Calculated properties

According to WC, a (001) slab of Ag (about 10 Å thick) has a calculated band gap of 0.0 eV.